Simulation summary

r²SCAN-L gives AuCuAl intermetallic (P3m1) (lattice parameters set to AuCuZn values) a N(E) within ~0.2 eV of E$_{F}$ of 0.255 states/eV per atom and a ⟨v$_{F}$⟩ of 10.23 10⁵ m/s.
TASK predicts that ZnCN2 (R-3m) has an electron band mass of 0.68 m_e.
TM gives In3Zn (Pm-3m) (remark: doubtful) a N(E) within ~0.2 eV of E$_{F}$ of 0.385 states/eV per atom and a ⟨v$_{F}$⟩ of 15.15 10⁵ m/s.
DFT (PBEsol) gives Ba$_{2}$Zn$_{2}$AsSbF$_{2}$ (P4mm) (-1.5% [100] uniaxial strain, lateral dimensions fixed) an energy difference ΔE with respect to the unstrained lattice of 1.311 meV/atom and a tension-positive uniaxial stress of -1.443 GPa.